{"formula": "WGeO4", "sg": "Pmn2_1", "xc": "PBEsol", "density of electronic states g(E) within roughly 0.4 eV on either side of the Fermi level [states/eV per atom]": 0.157}